Simulation summary

Within MS0, a substitutional Se impurity at the O site (Se(O)) (site 2 of 2) in 6H-barium ruthenate [P6_3/mmc] (1-in-18 replacement) (remark: doubtful: it includes the strain energy of another functional's geometry) is found to have a substitution energy of 4.27 eV.

Within DFT-LDA, Bi substituting for Sc (site 2 of 2) in Sc3S4 [Cmmm] (1 in 12) (remark: doubtful: it includes the strain energy of another functional's geometry) is found to have a substitution energy of 5.64 eV.

Within r2SCAN+D3(BJ), a substitutional Fe impurity at the Ta site (Fe(Ta)) (14-fold site) in Ta2Se [P4/nmm] (1-in-16 replacement) is found to have a substitution energy of 1.17 eV.

A substitutional N impurity at the Te site (N(Te)) (site 2 of 2) in scandium monotelluride [P6_3/mmc] (1-in-16 replacement) was studied in HSE06 hybrid DFT (remark: doubtful), where its substitution energy equals 1.10 eV.

Within PET-OMat-S (machine-learned potential), a substitutional In impurity at the Nb site (In(Nb)) in NbAu2 [P6/mmm] (1-in-9 replacement) is found to have a substitution energy of 0.88 eV.

A substitutional Mg impurity at the In site (Mg(In)) (2-fold site) in In2SnBi2 [C2/m] (1-in-12 replacement) was studied in HSE06 hybrid DFT, where its substitution energy equals -0.19 eV.

Within DFT (PBEsol), Rb substituting for Ba (8-fold site) in Ba4IrO6 [R-3c] (1 in 16) is found to have a substitution energy of 2.68 eV.

Within r2SCAN+D3(BJ), a substitutional Na impurity at the Ag site (Na(Ag)) in chalcopyrite silver aluminium selenide (1-in-10 replacement) (remark: doubtful: it includes the strain energy of another functional's geometry) is found to have a substitution energy of -1.88 eV.

Cd substituting for Ge in Fe2CoGe [F-43m] (1 in 8) was studied in r2SCAN-L (remark: doubtful: it includes the strain energy of another functional's geometry), where its substitution energy equals 2.01 eV.

A substitutional Cl impurity at the Te site (Cl(Te)) (next to 6 Te) in PbTe3 [P4/nmm] (1-in-24 replacement) was studied in mBEEF (remark: doubtful: it includes the strain energy of another functional's geometry), where its substitution energy equals -0.69 eV.

Within WC, a substitutional Sn impurity at the Ge site (Sn(Ge)) in thortveitite-type scandium pyrogermanate [C2/m] (1-in-6 replacement) (remark: doubtful: it includes the strain energy of another functional's geometry) is found to have a substitution energy of 0.98 eV.

Within r2SCAN+SOC, a substitutional Y impurity at the La site (Y(La)) in La2RuNi3 [R-3m] (1-in-8 replacement) is found to have a substitution energy of -0.19 eV.

A substitutional Pb impurity at the In site (Pb(In)) in SrInB2O6 [R-3] (1-in-4 replacement) was studied in HSE06 hybrid DFT, where its substitution energy equals 0.05 eV.

Within PET-MAD-S 1.6 (machine-learned potential), Zr substituting for Hf in Hf4AlP [I422] (1 in 16) is found to have a substitution energy of -0.10 eV.

Within HSE06 hybrid DFT, a substitutional Li impurity at the Mo site (Li(Mo)) (site 1 of 2) in δ3-molybdenum mononitride (1-in-16 replacement) (remark: doubtful: a reported test of magnetic order or of stability may not show what is said of it) is found to have a substitution energy of -0.35 eV.

V substituting for Ti in ZrTiCu [P4/nmm] (1 in 8) was studied in PET-OMat-S (machine-learned potential), where its substitution energy equals 0.50 eV.

A substitutional Sn impurity at the Al site (Sn(Al)) in Zr5AlC2 [P-6m2] (1-in-4 replacement) was studied in r2SCAN meta-GGA, where its substitution energy equals -0.83 eV.

A substitutional Ta impurity at the Sc site (Ta(Sc)) in thortveitite (scandium disilicate) [C2/m] (1-in-6 replacement) was studied in r2SCAN meta-GGA, where its substitution energy equals 5.50 eV.

Within LAK, a substitutional Pt impurity at the Si site (Pt(Si)) in FeSi-type ruthenium monosilicide (1-in-16 replacement) (remark: doubtful: it includes the strain energy of another functional's geometry) is found to have a substitution energy of 2.99 eV.

Within rev-vdW-DF2, Ag substituting for Ta in TaTe4 [C2/c] (1 in 6) (remark: doubtful: it includes the strain energy of another functional's geometry) is found to have a substitution energy of 2.52 eV.

Within DFT (PBEsol), Si substituting for Sb (site 4 of 4) in In3AlSb4 [R3m] (1 in 16) is found to have a substitution energy of 0.91 eV.

Ga substituting for Si (next to 3 Co, 3 Mo, 1 Ru and 3 Si) in Mo3RuCo2Si3 [P3m1] (1 in 12) was studied in r2SCAN meta-GGA, where its substitution energy equals 0.54 eV.

Se substituting for Sb in B5P2AsSb2 [C2] (1 in 8) was studied in HSE06 hybrid DFT, where its substitution energy equals 1.13 eV.

Within DFT-LDA, W substituting for Nb in Cs2AgNbSe4 [Fddd] (1 in 4) (remark: doubtful: it includes the strain energy of another functional's geometry) is found to have a substitution energy of 2.78 eV.

Within HSE06 hybrid DFT, a substitutional Ta impurity at the Nb site (Ta(Nb)) in Nb2Cu3Si [P6_3/mmc] (1-in-12 replacement) is found to have a substitution energy of 0.11 eV.

A substitutional Pb impurity at the Ga site (Pb(Ga)) (site 2 of 2) in Ga3Al4BN8 [Cm] (1-in-12 replacement) was studied in SCAN+rVV10 (remark: doubtful: it includes the strain energy of another functional's geometry), where its substitution energy equals 5.47 eV.

Within r2SCAN+D3(BJ), Cl substituting for Br in AuSe6Br2 [P-1] (1 in 6) is found to have a substitution energy of -0.06 eV.

Within HSE06 hybrid DFT, Sn substituting for In in Pd5InSe [P4/mmm] (1 in 4) is found to have a substitution energy of 0.25 eV.

A substitutional Co impurity at the Fe site (Co(Fe)) in Zr2Nb3Fe [R-3m] (1-in-4 replacement) was studied in DFT (PBEsol), where its substitution energy equals -0.05 eV.

A substitutional Al impurity at the Mg site (Al(Mg)) in MgYRh [Pnma] (1-in-8 replacement) was studied in r2SCAN meta-GGA, where its substitution energy equals -0.83 eV.

As substituting for Te in Mo3S3Se2Te [P3m1] (1 in 4) was studied in r2SCAN+D3(BJ), where its substitution energy equals 0.24 eV.

Within r2SCAN+rVV10, Zr substituting for Ta in TaAl2 [Pnma] (1 in 8) is found to have a substitution energy of -0.60 eV.